Simulation summary

As4Se4 (P2_1/c) by DD-RSH-CAM with spin-orbit coupling → calculated Eg^dir − Eg (DD-RSH-CAM) 0.38 eV
Sr3TeO6 (P21/c) by DD-RSH-CAM with spin-orbit coupling → calculated Eg^dir − Eg (DD-RSH-CAM) 0.20 eV
PdGeS (Pca2_1) by DD-RSH-CAM with spin-orbit coupling → calculated Eg^dir − Eg (DD-RSH-CAM) 0.44 eV
ThSrP2 (P6_3/mmc) by DD-RSH-CAM with spin-orbit coupling → calculated Eg^dir − Eg (DD-RSH-CAM) 0.17 eV
LaSbO4 (P2_1/c) by DD-RSH-CAM with spin-orbit coupling → calculated Eg^dir − Eg (DD-RSH-CAM) 0.20 eV
PbBaSi2O6 (Cmcm) by DD-RSH-CAM with spin-orbit coupling → calculated Eg^dir − Eg (DD-RSH-CAM) 0.29 eV
inverse spinel TiMg2O4 (Imma) by DD-RSH-CAM → calculated Eg^dir − Eg (DD-RSH-CAM) 0.06 eV
Hg3BeTe4 (P-43m) by DD-RSH-CAM with spin-orbit coupling → calculated Eg^dir − Eg (DD-RSH-CAM) 0.00 eV
Zn5Se4S (R3m) by DD-RSH-CAM with spin-orbit coupling → calculated Eg^dir − Eg (DD-RSH-CAM) 0.00 eV
Ag2Ga2SeS3 (C2) by DD-RSH-CAM with spin-orbit coupling → calculated Eg^dir − Eg (DD-RSH-CAM) 0.00 eV
HgAg2SiSeS3 (Cm) by DD-RSH-CAM with spin-orbit coupling → calculated Eg^dir − Eg (DD-RSH-CAM) 0.22 eV
KTlC4N4 (I4_1/a) by DD-RSH-CAM with spin-orbit coupling → calculated Eg^dir − Eg (DD-RSH-CAM) 0.00 eV
MgTeO4 (P2/c) by DD-RSH-CAM with spin-orbit coupling → calculated Eg^dir − Eg (DD-RSH-CAM) 0.09 eV
AlGaN2 (Pna2_1) by DD-RSH-CAM with spin-orbit coupling → calculated Eg^dir − Eg (DD-RSH-CAM) 0.00 eV
Sn2MgO3 (R-3) by DD-RSH-CAM with spin-orbit coupling → calculated Eg^dir − Eg (DD-RSH-CAM) 1.28 eV
TaNaN2 (R-3m) by DD-RSH-CAM with spin-orbit coupling → calculated Eg^dir − Eg (DD-RSH-CAM) 0.67 eV
hexagonal CrSi2 by DD-RSH-CAM → calculated Eg^dir − Eg (DD-RSH-CAM) 0.19 eV
ZnLi6O4 (P4_2/nmc) by DD-RSH-CAM with spin-orbit coupling → calculated Eg^dir − Eg (DD-RSH-CAM) 0.00 eV
Cu2ZnGeTeS3 (Cm) by DD-RSH-CAM with spin-orbit coupling → calculated Eg^dir − Eg (DD-RSH-CAM) 0.00 eV
La2Si3O9 (P6_3/m) by DD-RSH-CAM with spin-orbit coupling → calculated Eg^dir − Eg (DD-RSH-CAM) 0.24 eV
RbSb2Se4 (P-1) by DD-RSH-CAM with spin-orbit coupling → calculated Eg^dir − Eg (DD-RSH-CAM) 0.44 eV
CdS2O6F2 (P-3) by DD-RSH-CAM with spin-orbit coupling → calculated Eg^dir − Eg (DD-RSH-CAM) 0.84 eV
C6ON4 (P2_1/c) by DD-RSH-CAM → calculated Eg^dir − Eg (DD-RSH-CAM) 0.00 eV
chalcopyrite ZnGeP2 (I-42d) by DD-RSH-CAM with spin-orbit coupling → calculated Eg^dir − Eg (DD-RSH-CAM) 0.12 eV
V3RbO8 (P2_1/m) by DD-RSH-CAM with spin-orbit coupling → calculated Eg^dir − Eg (DD-RSH-CAM) 0.17 eV
SnAg2BaS4 (I222) by DD-RSH-CAM with spin-orbit coupling → calculated Eg^dir − Eg (DD-RSH-CAM) 0.64 eV
Sr3CaHf4O12 (Pm) by DD-RSH-CAM with spin-orbit coupling → calculated Eg^dir − Eg (DD-RSH-CAM) 0.00 eV
MgH2 (Pbca) by DD-RSH-CAM → calculated Eg^dir − Eg (DD-RSH-CAM) 0.00 eV
Ca2BeN2 (P21/c) by DD-RSH-CAM → calculated Eg^dir − Eg (DD-RSH-CAM) 0.09 eV
Pb2Rb2Se3 (P2_1/c) by DD-RSH-CAM with spin-orbit coupling → calculated Eg^dir − Eg (DD-RSH-CAM) 0.35 eV
LuBi3O6 (R-3) by DD-RSH-CAM with spin-orbit coupling → calculated Eg^dir − Eg (DD-RSH-CAM) 0.04 eV
GaZnAgSe3 (I-42d) by DD-RSH-CAM with spin-orbit coupling → calculated Eg^dir − Eg (DD-RSH-CAM) 0.00 eV